With GGA-PBEsol, we obtain for fluorite CaF$_{2}$ (shear strain of +2.25% between the [001] and [110] directions) an energy relative to the unstrained structure of 0.688 meV atom⁻¹ and a τ$_{shear}$ of 0.738 GPa.
With r2SCAN+SOC, we obtain for NaYO$_{2}$ (sodium yttrium oxide) (P6$_{3}$/mmc) (uniaxially strained by -1% along [11$\bar{2}$0]) an energy relative to the unstrained structure of 0.925 meV atom⁻¹ and an axial stress under uniaxial loading (tensile positive) of -2.125 GPa.
Calculations on SrCa$_{5}$O$_{6}$ (strontium calcium oxide) (C2/m) ((001) biaxial strain, ε = -1%) with SevenNet-0 (machine-learned potential) yield an energy relative to the unstrained structure of 1.920 meV atom⁻¹ and an avg. in-plane stress (+ = tension) of -2.110 GPa.
With rVV10, we obtain for Ga$_{2}$In$_{2}$S$_{3}$Se (Cm) ((100) biaxial strain, ε = +2%) an energy relative to the unstrained structure of 5.505 meV atom⁻¹ and an avg. in-plane stress (+ = tension) of 1.652 GPa.
With r²SCAN, we obtain for Ag$_{2}$Ga$_{2}$S$_{3}$Te (C2) ((010) biaxial strain, ε = -0.75%) an energy relative to the unstrained structure of 0.536 meV atom⁻¹ and an avg. in-plane stress (+ = tension) of -0.492 GPa.
With MACE-MPA-0 (machine-learned potential), we obtain for InAl2P2As (I-4m2) (-4.5% biaxial strain in the (110) plane) an energy relative to the unstrained structure of 29.93 meV atom⁻¹ and an avg. in-plane stress (+ = tension) of -4.649 GPa.
With r2SCAN+D4, we obtain for In4P3Sb (Amm2) (+1.5% biaxial strain in the (100) plane) an energy relative to the unstrained structure of 4.381 meV atom⁻¹ and an avg. in-plane stress (+ = tension) of 1.705 GPa.
With optB88-vdW, we obtain for BiIn$_{2}$O$_{6}$Sb (Pmn2$_{1}$) (uniaxially strained by +2% along [001]) an energy relative to the unstrained structure of 2.089 meV atom⁻¹ and an axial stress under uniaxial loading (tensile positive) of 2.520 GPa.
With r2SCAN+D3(BJ), we obtain for Cu$_{2}$SnCl$_{6}$ (copper tin chloride) (R3) ((0001) biaxial strain, ε = -3%) an energy relative to the unstrained structure of 9.584 meV atom⁻¹ and an avg. in-plane stress (+ = tension) of -2.419 GPa.
With GGA-PBEsol, we obtain for K$_{2}$YBiS$_{4}$ (potassium yttrium bismuth sulfide) (P2/m) (uniaxially strained by +1.5% along [100]) an energy relative to the unstrained structure of 1.312 meV atom⁻¹ and an axial stress under uniaxial loading (tensile positive) of 1.092 GPa.
With SOGGA11, we obtain for BiIn$_{2}$Ni$_{4}$SbTi$_{4}$ (I$\bar{4}$) ((001) biaxial strain, ε = -1%) an energy relative to the unstrained structure of 2.909 meV atom⁻¹ and an avg. in-plane stress (+ = tension) of -2.137 GPa.
Calculations on Ba3Sb2O8 (R-3m) (-1.2% biaxial strain in the (0001) plane) with r²SCAN yield an energy relative to the unstrained structure of 1.713 meV atom⁻¹ and an avg. in-plane stress (+ = tension) of -1.336 GPa.
With GGA-PBEsol, we obtain for beta-Ge$_{3}$N$_{4}$ (P6$_{3}$/m) (shear strain of +2.4% between the [1$\bar{1}$00] and [11$\bar{2}$0] directions) an energy relative to the unstrained structure of 1.566 meV atom⁻¹ and a τ$_{shear}$ of 1.693 GPa.
With GGA-PBEsol, we obtain for rhombohedral BaBiO3 (R-3) (+1.6% uniaxial strain along [0001], other dimensions held) an energy relative to the unstrained structure of 2.130 meV atom⁻¹ and an axial stress under uniaxial loading (tensile positive) of 2.551 GPa.
Calculations on Mg$_{2}$Si (magnesium silicide) (Fm$\bar{3}$m) (shear strain of +4.5% between the [001] and [110] directions) with CHGNet 0.3.0 (machine-learned potential) yield an energy relative to the unstrained structure of 0.914 meV atom⁻¹ and a τ$_{shear}$ of 0.354 GPa.
With r²SCAN, we obtain for As$_{6}$Ga$_{5}$In$_{3}$P$_{2}$ (R3m) (shear strain of +1.2% between the [1$\bar{1}$00] and [0001] directions) an energy relative to the unstrained structure of 0.370 meV atom⁻¹ and a τ$_{shear}$ of 0.407 GPa.